Computed values

Q: What does r2SCAN meta-GGA give for a carbon-on-boron substitution in Sc2Rh4Cu2B in I4/mmm (site fraction 1/4)?
A: The lattice constant a is 5.723 Å, the lattice constant c is 7.453 Å, the mean distance from the doped site to its 6 nearest neighbours is 1.998 Å and the change in volume per atom is -0.231 %.

Task: estimate the r2SCAN+SOC result for the (101) surface of TiTa4Mo5 in P4/mmm (9.4 Å film).
Answer: work function 3.9 eV

Q: What does PBEsol+DMFT give for a neutral vacant lanthanum site in LiLa2RuO6 in P2_1/c (periodic cell with 40 atoms) (remark: not the ground state)?
A: The largest lasting moment of a d shell in the paramagnet is 2.074 μB and the largest instantaneous moment of a d shell is 2.472 μB.

Q: What does r2SCAN+rVV10 give for the scheelite-type LiScF4 (001) surface (12.5 Å slab)?
A: The electron affinity is 3.0 eV.

Q: What does HSE06 hybrid DFT give for the (100) surface of LaMnFeSi2 in I-4m2 (5.9 Å film) (remark: doubtful: it includes the strain energy of another functional's geometry)?
A: The surface energy is 1.6 J/m2.

Q: What does HSE06 hybrid DFT give for SrCuZn2Ga in Imm2 (remark: doubtful: it includes the strain energy of another functional's geometry)?
A: The energy of formation is -0.2 eV/atom.

Task: estimate the WC result for the Hf5C4N (110) surface in C2/m (12.3 Å slab) (remark: doubtful: it includes the strain energy of another functional's geometry).
Answer: surface energy 3.7 J/m2

Task: estimate the GAM result for the Co4Cu (101) surface in I4/m (8.9 Å slab).
Answer: net moment 1.5 μB/atom

Q: What does r2SCAN meta-GGA give for the ScAu2Zn2Ga (11-20) surface in P-3m1 (4.5 Å slab)?
A: The mean distance to the nearest neighbour is 2.744 Å, the distance between the film's outermost nuclei is 2.521 Å and the shortest distance between two atoms is 2.705 Å.

Q: What does PBEsol+DMFT give for a neutral vacant nitrogen site (site 1 of 4) in V3W3N4 in P4mm (periodic cell with 40 atoms)?
A: The largest lasting moment of a d shell in the paramagnet is 0.223 μB and the largest instantaneous moment of a d shell is 1.779 μB.

Task: estimate the HSE06 hybrid DFT result for Sc substituting for Pt in L12 TiPt3 in Pm-3m (3.7% Sc).
Answer: density of states within about 0.4 eV of the Fermi level 0.416 states/eV per atom

Q: What does PET-OMat-S (machine-learned potential) give for an arsenic-on-tellurium substitution (site 1 of 3) in Cd6STe5 in C222 (site fraction 1/20)?
A: The substitution energy is 1.0 eV.

Task: estimate the HSE06 hybrid DFT result for neutral antisite lithium on the silver sublattice in LiAgCl2 in I-42d (32-atom supercell, elemental reference states) (remark: doubtful: it includes the strain energy of another functional's geometry).
Answer: defect formation energy -2.7 eV

Task: estimate the DFT (PBEsol) result for TiRhP in P31m.
Answer: density of states within about 0.4 eV of the Fermi level 0.663 states/eV per atom

Q: What does r2SCAN meta-GGA give for the Cd2SnSiAs4 (100) surface in I-4 (6.0 Å slab)?
A: The theoretical band gap is 1.0 eV.

Task: estimate the r2SCAN meta-GGA result for the PtNi2CuAl2 (110) surface in P4mm (6.2 Å slab).
Answer: work function 5.0 eV

Q: What does r2SCAN meta-GGA give for the Ba3Sr2Ca (100) surface in Cmmm (6.6 Å slab)?
A: The surface energy is 0.3 J/m2.

Q: What does MACE-MPA-0 (machine-learned potential) give for Cu substituting for Co (next to 6 Co, 2 Ge and 3 Si) in Co7Ge3Si in P3m1 (1 in 21)?
A: The substitution energy is 0.7 eV.

Task: estimate the DFT (PBEsol) result for a phosphorus-on-boron substitution in AlB2-type ScB2 in P6/mmm (site fraction 1/16).
Answer: substitution energy -0.4 eV

Q: What does DFT-LDA give for the ScAgSe2 (001) surface in P2_12_12_1 (19.6 Å slab) (remark: doubtful: it includes the strain energy of another functional's geometry)?
A: The surface energy is 0.6 J/m2.

Q: What does r2SCAN0 give for a neutral vacant gallium site (site 4 of 4) in In2Ga4P5Sb in Cm (periodic cell with 36 atoms)?
A: The net spin moment of the cell is 1 μB and the largest spin moment on one atom is 0.316 μB.

Task: estimate the GW (G0W0 from r2SCAN) result for neutral antisite aluminum on the gallium sublattice (site 1 of 2) in InGa3Al4As8 in C2 (periodic cell with 32 atoms).
Answer: theoretical widest gap near the Fermi level 1.808 eV and theoretical gap between filled and empty levels 1.808 eV

Task: estimate the BLYP result for a neutral Sb-on-Ni antisite in CaNiSb2 in P4/nmm (32-atom cell).
Answer: density of states within about 0.4 eV of the Fermi level 0.515 states/eV per atom

Q: What does HSE06 hybrid DFT give for ZrMo2O8 in C2/m?
A: The median energy of the optical transitions is 7.747 eV.